compound, system, functional, remark, change in work function on coating [eV]
bare Rh(111), "ordered monolayer of the amine C8H19N (R-NH2 → RNH2*, R = octyl), 4.6 molecules per nm², 2 per cell", r2SCAN+rVV10 on rev-vdW-DF2 geometries, this kind of calculation missed its lab check; such changes were mostly too negative, -3.15